Simulation summary

| Crystal | Space group | Functional | Remark | Energy of mixing from BaSnS3 and BaTiS3 in the R-3c structure [meV/atom] |
|---|---|---|---|---|
| Ba2TiSnS6 | R-3 | PBE0 | doubtful: it includes the strain energy of another functional's geometry | 24.26 |